DFT results

gas-phase dissociative electron attachment e⁻ + MoCl4(OiPr) → MoCl3(OiPr)⁻ + Cl
functional: ωB97M-V//ωB97X-D3(BJ)
remark: not checked against measurements; far from the other functionals
0 K thermochemical limit for the reaction: -0.18 eV

gas-phase dissociative electron attachment e⁻ + As(NMe2)2 → As(NMe2) + NMe2⁻
functional: ωB97M-V//ωB97X-D3(BJ)
remark: not checked against measurements; a ground state's spin is unsure
0 K thermochemical limit for the reaction: 1.88 eV

the gas-phase dissociative electron attachment e⁻ + SiF2(SMe) → SiF2⁻ + SMe
functional: CCSD(T)//ωB97X-D3(BJ)
remark: not checked against measurements
0 K thermochemical limit for the reaction: 1.35 eV

dissociative electron capture by gaseous MoHCl4 to give MoCl4⁻ and atomic hydrogen
functional: B2GP-PLYP-D3(BJ)//ωB97X-D3(BJ)
remark: not checked against measurements
0 K thermochemical limit for the reaction: -1.38 eV

gas-phase dissociative ionization e⁻ + SnH2(NMe2) → SnH2 + NMe2⁺ + 2 e⁻
functional: r²SCAN-D4//ωB97X-D3(BJ)
remark: not checked against measurements; a ground state's spin is unsure; the ion is taken intact, though it has a lower isomer
0 K thermochemical limit for the reaction: 10.24 eV

the gas-phase ion-pair formation e⁻ + TaCl5(NCMe) → TaCl5⁻ + MeCN⁺ + e⁻, NCMe: acetonitrile
functional: B2GP-PLYP-D3(BJ)//ωB97X-D3(BJ)
remark: not checked against measurements
0 K thermochemical limit for the reaction: 10.54 eV

gas-phase dissociative ionization e⁻ + In(SiMe3)Cl2 → InCl2⁺ + SiMe3 + 2 e⁻
functional: B2GP-PLYP-D3(BJ)//ωB97X-D3(BJ)
remark: not checked against measurements
0 K thermochemical limit for the reaction: 11.02 eV

dissociative electron attachment to gas-phase SnCl3(OAc) producing SnCl3⁻ and OAc
functional: r²SCAN-D4//ωB97X-D3(BJ)
remark: not checked against measurements
0 K thermochemical limit for the reaction: -0.73 eV

gas-phase dissociative ionization e⁻ + Rh(allyl)3 → Rh(allyl)2⁺ + allyl + 2 e⁻
functional: B2GP-PLYP-D3(BJ)//ωB97X-D3(BJ)
remark: not checked against measurements
0 K thermochemical limit for the reaction: 8.56 eV

gas-phase dissociative electron attachment e⁻ + dmap → (CH3)2NCH2CHCH3 + O⁻, parent molecule: 1-dimethylamino-2-propoxyl radical
functional: PBE0-D3(BJ)//ωB97X-D3(BJ)
remark: not checked against measurements
0 K thermochemical limit for the reaction: 2.71 eV

dissociative electron capture by gaseous CF2ClI to give CF2Cl⁻ and atomic iodine
functional: r²SCAN-D4//ωB97X-D3(BJ)
remark: not checked against measurements
0 K thermochemical limit for the reaction: 0.07 eV

gas-phase dissociative ionization e⁻ + AlMe3 → AlMe2⁺ + CH3 + 2 e⁻
functional: PBE0-D3(BJ)//ωB97X-D3(BJ)
remark: not checked against measurements
0 K thermochemical limit for the reaction: 9.58 eV